Simulation summary

Fe$_{6}$Co$_{2}$PdNi$_{3}$ in P2/m, point defect Ru$_{Co}$, 1-in-4 replacement | PBEsol | electronic density of states near the Fermi level (within about 0.4 eV) 1.096 states/eV per atom | spin polarisation of the electronic states near the Fermi level -14.83 % | total spin moment m$_{s}$ of the cell 38.17 μ_B | maximum local spin moment 2.619 μ_B
rock-salt NbC in Fm-3m, Se substituting for C, 1 in 16 | r2SCAN | electronic density of states near the Fermi level (within about 0.4 eV) 0.319 states/eV per atom
WAl$_{3}$ in Pmm2, point defect Mo$_{W}$, 1-in-8 replacement | r2SCAN+rVV10 | electronic density of states near the Fermi level (within about 0.4 eV) 0.317 states/eV per atom
Sr$_{3}$PtGa$_{3}$Ge$_{2}$ in P31m, point defect v$_{Sr}^{0}$, 27 atoms per supercell | r2SCAN+rVV10 | electronic density of states near the Fermi level (within about 0.4 eV) 0.363 states/eV per atom
CaZrCu$_{2}$ in P4/mmm, point defect Ta$_{Zr}$, 1-in-8 replacement | PBEsol | electronic density of states near the Fermi level (within about 0.4 eV) 0.794 states/eV per atom
MgLa$_{2}$FeO$_{6}$ in R-3, point defect v$_{O}^{0}$, 40 atoms per supercell | HSE06 | electronic density of states near the Fermi level (within about 0.4 eV) 0.001 states/eV per atom | total spin moment m$_{s}$ of the cell 18 μ_B | maximum local spin moment 4.126 μ_B
Zr3TiN4 in I4/mmm, neutral Zr vacancy (site 1 of 2), 32-atom cell | HSE06 | electronic density of states near the Fermi level (within about 0.4 eV) 0.270 states/eV per atom
TiAl3-type Pd3In in I4/mmm, Be substituting for Pd (site 2 of 2), 1 in 24 | HSE06 | electronic density of states near the Fermi level (within about 0.4 eV) 0.266 states/eV per atom
Mo$_{5}$Ge$_{3}$C in P6$_{3}$/mcm, point defect Si$_{C}$, 1-in-4 replacement | r2SCAN | electronic density of states near the Fermi level (within about 0.4 eV) 0.752 states/eV per atom
Y3IrAl3SnGe in P3 | HISS | electronic density of states near the Fermi level (within about 0.4 eV) 0.213 states/eV per atom
Ca$_{2}$Zn$_{3}$ in P4/mbm, point defect Cd$_{Ca}$, 1-in-12 replacement | v2-sregTM | electronic density of states near the Fermi level (within about 0.4 eV) 0.534 states/eV per atom
V$_{6}$CuAg$_{3}$ in Amm2 | SOGGA | electronic density of states near the Fermi level (within about 0.4 eV) 0.857 states/eV per atom
InPd$_{2}$SnBi in C2/m | HSE06 | electronic density of states near the Fermi level (within about 0.4 eV) 0.339 states/eV per atom
Hf3Zr9Mo3C13F2 in P1, close pair | r2SCAN+SOC | electronic density of states near the Fermi level (within about 0.4 eV) 0.321 states/eV per atom
Au2Cu3 in P4/m, Ag substituting for Au, 1 in 12 | PBEsol | electronic density of states near the Fermi level (within about 0.4 eV) 0.276 states/eV per atom
Ta$_{4}$Mo$_{3}$ in P6/mmm | OFR2 | electronic density of states near the Fermi level (within about 0.4 eV) 0.823 states/eV per atom